Calculated properties

We ran r2SCAN molecular dynamics on the recoil ejection of F from the surface of initially clean Al(111) with 4.8 F atoms added per nm² (kick along the outward normal to the F atom, which has 1 F-Al bond to the surface and is outermost, 0.83 nm² cell at 0 K, one trajectory after a recoil of 8.143 eV) and found that its magnetic moment from the spin density inside the F's atomic spheres at a simulation time of 6.19 fs is 0.00 Bohr magnetons, its magnetic moment from the spin density inside the F's atomic spheres at a simulation time of 13.65 fs is 0.00 Bohr magnetons, its magnetic moment from the spin density inside the F's atomic spheres at a simulation time of 21.34 fs is 0.00 Bohr magnetons, its magnetic moment from the spin density inside the F's atomic spheres at a simulation time of 32.72 fs is 0.38 Bohr magnetons, its magnetic moment from the spin density inside the F's atomic spheres at a simulation time of 46.11 fs is 0.46 Bohr magnetons and its magnetic moment from the spin density inside the F's atomic spheres at a simulation time of 58.33 fs is 0.49 Bohr magnetons.

We ran r2SCAN molecular dynamics on the recoil ejection of F from the surface of AlN(101̄0):F,H (F on each top Al, H on each top N) (kick along the outward normal to the F atom, which has 1 F-Al bond to the surface and is outermost, 0.93 nm² cell at 0 K, one trajectory after a recoil of 7.99 eV) and found that its magnetic moment from the spin density inside the F's atomic spheres at a simulation time of 6.2 fs is 0.00 Bohr magnetons, its magnetic moment from the spin density inside the F's atomic spheres at a simulation time of 13.44 fs is 0.00 Bohr magnetons, its magnetic moment from the spin density inside the F's atomic spheres at a simulation time of 20.64 fs is 0.00 Bohr magnetons, its magnetic moment from the spin density inside the F's atomic spheres at a simulation time of 31.14 fs is 0.36 Bohr magnetons, its magnetic moment from the spin density inside the F's atomic spheres at a simulation time of 44.64 fs is 0.52 Bohr magnetons and its magnetic moment from the spin density inside the F's atomic spheres at a simulation time of 59.64 fs is 0.57 Bohr magnetons.